Simulation summary

## Zr6InAl (Pm-3), neutral Al-on-In antisite, 32-atom cell, from the pure elements
r²SCAN+SOC results
formation energy E_f: 0.11 eV

## hexagonal Y8CoIn3 (P63mc, hexagonal), neutral Y on the In site (Y_{In}), 24-atom supercell, referenced to the pure elements
HSE results
remark: doubtful: it includes the strain energy of another functional's geometry
formation energy E_f: 3.17 eV

## triclinic In2Ga5Sb7 (P1, triclinic), neutral Sb monovacancy (V_{Sb}) (site 3 of 7), 28-atom supercell, referenced to the pure elements
AM05 results
remark: doubtful: it includes the strain energy of another functional's geometry
formation energy E_f: 2.19 eV

## monoclinic SrS2 (C2/c, monoclinic), neutral S monovacancy (V_{S}), Sr-rich case, periodic cell with 24 atoms
DFT-LDA results
remark: doubtful: it includes the strain energy of another functional's geometry
formation energy E_f: -1.13 eV